Compound	Case	Functional	Remark	Result
(3 NH2 + 1 NH3) per 4 top Al atoms on AlN(0001)	Mo(C6H6)2 adsorbed, 1.00 nm² cell	r2SCAN+rVV10	the polar slab has an unscreened field	shortest distance from the molecule's C to the surface's H 2.63 Å; net Bader charge of the adsorbed molecule 0.02 e
amorphous WO3 with 4.1 OH/nm² (model of the native oxide on W)	dimethylbis(methylcyclopentadienyl)hafnium adsorbed, 1.46 nm² cell	r2SCAN+rVV10	one patch of a glass that a learned potential made	shortest distance from the molecule's C to the surface's H 2.30 Å; net Bader charge of the adsorbed molecule 0.08 e
amorphous Ta2O5 with 4.7 OH/nm²	bis(ethylcyclopentadienyl)ruthenium adsorbed on a full inhibitor layer of acetylacetone (enol) (bound by Hacac + OH* → C5H7O2* + H2O; 3.1 per nm²), less one molecule per cell,, 1.27 nm² cell	r2SCAN+rVV10	one patch of a glass that a learned potential made; the slab has a lower form	shortest distance from the molecule's C to the surface's H 2.15 Å; height of the precursor's Ru above the undisturbed layer's top heavy atom -1.2 Å; net Bader charge of the adsorbed molecule 0.03 e
Si0.5Ge0.5(100)-(2×1), with one H on each dimer atom	Mo(CO)6 adsorbed, 1.22 nm² cell	r2SCAN+rVV10	one random arrangement of the alloy	shortest distance from the molecule's C to the surface's H 2.78 Å
a-Si3N4 slab terminated by NH2 (4.3 nm⁻²) and NH (4.3 nm⁻²)	Mo(C6H6)2 adsorbed on a full inhibitor layer of acetic acid (bound by AcOH + NH2* → C2H3O2* + NH3; 4.3 per nm²), less one molecule per cell,, 1.16 nm² cell	r2SCAN+rVV10	one patch of a glass that a learned potential made; the slab has a lower form	shortest distance from the molecule's C to the surface's H 2.40 Å; height of the precursor's Mo above the undisturbed layer's top heavy atom 1.3 Å; net Bader charge of the adsorbed molecule 0.03 e
amorphous SiO2 with 4.1 OH/nm²	N,N-dimethylaniline adsorbed, 1.45 nm² cell	r2SCAN+rVV10	one patch of a glass that a learned potential made; the slab has a lower form	shortest distance from the molecule's C to the surface's H 2.24 Å; net Bader charge of the adsorbed molecule 0.08 e
amorphous HfO2 with 6.7 OH/nm²	(cyclopentadienyl)tris(dimethylamido)hafnium adsorbed on a full inhibitor layer of butanethiol (bound by BuSH + OH* → C4H9S* + H2O; 3.3 per nm²), less one molecule per cell,, 1.19 nm² cell	r2SCAN+rVV10	one patch of a glass that a learned potential made	shortest distance from the molecule's C to the surface's H 2.12 Å; height of the precursor's Hf above the undisturbed layer's top heavy atom 2.1 Å; net Bader charge of the adsorbed molecule 0.02 e